First-principles data

At the DFT-LDA level, a neutral Ru vacancy (4-fold site) in V2Ru3 in I4/mmm (25-atom cell, V-rich) (remark: doubtful: it includes the strain energy of another functional's geometry) shows a formation energy of 1.52 eV.